In3AlAs4 (#215), Pd_Al, atomically ordered alloy / DD-RSH-CAM / highest stable charge: 1 e
alpha-As2Se3, O_i / r2SCAN+rVV10 with HSE06 band edges (remark: a lower state may be missing; the guest may have taken a host atom's site; a further charge may be stable) / highest stable charge: 2 e
GaAlSb2 (P-4m2), Bi on Ga's site, an ordered alloy / r2SCAN+rVV10 with HSE06 band edges (remark: a charge may not be stable) / highest stable charge: 2 e